First-principles data

## a-Al2O3 with an OH site density of 7.2 sites/nm², reaction [C4H10O3Si]H* + MoO2Cl2 → [C4H10O3Si]MoO2Cl* + HCl at a full inhibitor layer of butyltrihydroxysilane (bound by Si(nBu)(OH)3 + OH* → SiC4H11O3* + H2O; 3.6 per nm²), less one molecule per cell,, 1.11 nm² cell, gas at 10 Pa
transition-state theory on ωB97M-V//r2SCAN+rVV10 results
remark: not checked against measurements; an unconfirmed saddle; one patch of a glass that a learned potential made; the reference layer relaxed to a lower form; the slab has a lower form; with estimated vibrations
common logarithm of the forward reaction rate coefficient (per second, from the adsorbed state) at 400 °C: 5.8

## a-SiO2 with an OH site density of 4.1 sites/nm², reaction O-H* + ZrCp(NMe2)3 → O-Zr(NMe2)3* + CpH (ZrCp(NMe2)3 = (cyclopentadienyl)tris(dimethylamido)zirconium), 1.45 nm² cell, gas at 10 Pa
transition-state theory on rev-vdW-DF2//r2SCAN+rVV10 results
remark: this method missed its lab check on sticking probabilities; a lower path may exist; one patch of a glass that a learned potential made; the saddle may be that of another motion; the slab has a lower form; with estimated vibrations
common logarithm of the forward reaction rate coefficient (per second, from the adsorbed state) at 250 °C: -3.5

## a-HfO2 with an OH site density of 6.7 sites/nm², reaction O-H* + Hf(MeCp)2Me(OMe) → O-Hf(MeCp)2(OMe)* + CH4 (Hf(MeCp)2Me(OMe) = methoxo(methyl)bis(methylcyclopentadienyl)hafnium) at a full inhibitor layer of (dimethylamino)trimethylsilane (bound by SiMe3(NMe2) + H* → SiC3H9* + C2H7N; 2.5 per nm²), 1.19 nm² cell, gas at 10 Pa
transition-state theory on HSE06-D3(BJ)//r2SCAN+rVV10 results
remark: not checked against measurements; a spectator ligand has slipped on or left its metal; one patch of a glass that a learned potential made; with estimated vibrations
common logarithm of the forward reaction rate coefficient (per second, from the adsorbed state) at 250 °C: -15.1

## bare (110) face of tungsten, reaction [C2H3O2]* + Mo(NMe2)4 → NMe2* + [C2H3O2]Mo(NMe2)3* (Mo(NMe2)4 = tetrakis(dimethylamido)molybdenum) at a full inhibitor layer of acetic acid (bound by AcOH → C2H3O2* + ½ H2; 7.4 per nm²), 1.48 nm² cell, gas at 10 Pa
transition-state theory on optB88-vdW//r2SCAN+rVV10 results
remark: not checked against measurements; from a constrained structure, not a true saddle; with estimated vibrations
common logarithm of the forward reaction rate coefficient (per second, from the adsorbed state) at 250 °C: -70.2

## amorphous Si3N4 with 4.3 NH2 and 4.3 NH per nm², reaction [C4H7O2]* + Ru(EtCp)2 → EtCp* + [C4H7O2]Ru(EtCp) (Ru(EtCp)2 = bis(ethylcyclopentadienyl)ruthenium) at a full inhibitor layer of butanoic acid (bound by nPrCOOH + NH2* → C4H7O2* + NH3; 4.3 per nm²), 1.16 nm² cell, gas at 10 Pa
transition-state theory on HSE06-D3(BJ)//r2SCAN+rVV10 results
remark: not checked against measurements; from a constrained structure, not a true saddle; its edge-sharing tetrahedra may be unusually reactive; one patch of a glass that a learned potential made; the slab has a lower form; with estimated vibrations
common logarithm of the forward reaction rate coefficient (per second, from the adsorbed state) at 250 °C: -69.8

## bare (0001) face of ruthenium, reaction [C4H9S]* + TiCl4 → Cl* + [C4H9S]TiCl3 at a full inhibitor layer of butanethiol (bound by BuSH → C4H9S* + ½ H2; 5.7 per nm²), less one molecule per cell,, 1.57 nm² cell, gas at 10 Pa
transition-state theory on rev-vdW-DF2//r2SCAN+rVV10 results
remark: not checked against measurements; each molecule is taken to wait as the bound ion; from a constrained structure, not a true saddle; the adsorbed precursor is ionized, so this holds only at about one per cell; the products lie above the transition state; the top may be a constrained point on the way into the layer; with estimated vibrations
common logarithm of the forward reaction rate coefficient (per second, from the adsorbed state) at 250 °C: 3.6

## bare (110) face of molybdenum, reaction Mo(PhEt)2 → Mo(PhEt)* + PhEt* (Mo(PhEt)2 = bis(ethylbenzene)molybdenum) at a full inhibitor layer of acetylacetone (enol) (bound by Hacac → C5H7O2* + ½ H2; 3.3 per nm²), 1.54 nm² cell, gas at 10 Pa
transition-state theory on rev-vdW-DF2//r2SCAN+rVV10 results
remark: not checked against measurements; a structure isn't fully relaxed; from a constrained structure, not a true saddle; its electronic state is in doubt; the inhibitors move aside, over an unknown barrier; with estimated vibrations
common logarithm of the forward reaction rate coefficient (per second, from the adsorbed state) at 250 °C: -71.4

## clean TiN(100) surface, reaction [C2F3O2]* + Ru(tmm)(CO)3 → [C2F3O2]Ru(tmm)(CO)2* + CO (Ru(tmm)(CO)3 = tricarbonyl(trimethylenemethane)ruthenium) at a full inhibitor layer of CF3COOH (bound by CF3COOH → C2O2F3* + ½ H2; 5.6 per nm²), 1.78 nm² cell, gas at 10 Pa
transition-state theory on optB88-vdW//r2SCAN+rVV10 results
remark: not checked against measurements; from a constrained structure, not a true saddle; its electronic state is in doubt; with estimated vibrations
common logarithm of the forward reaction rate coefficient (per second, from the adsorbed state) at 250 °C: -63.1